First-principles data

At the DFT (PBE) level, KScSn2O6 in Amm2, no. 38 (at a pressure of 10 GPa) shows a directionally averaged hole effective mass (harmonic mean) of 1.597 m₀.
At the DFT (LDA) level, SbF3 in Fm-3m (remark: doubtful) shows a directionally averaged hole effective mass (harmonic mean) of 0.724 m₀.
At the AM05 level, magnesium titanium trioxide (MgTiO3) in Cm, no. 8 shows a directionally averaged hole effective mass (harmonic mean) of 1.669 m₀.
According to DFT (LDA), MoSTe in R3m, no. 160 (remark: doubtful: the gap is so narrow that the bands may be inverted) has a directionally averaged hole effective mass (harmonic mean) of 0.776 m₀.